Computed values

When In$_2$GaAsSb$_2$ (I-4m2) is calculated with PBEsol, the bulk modulus B is 49 GPa.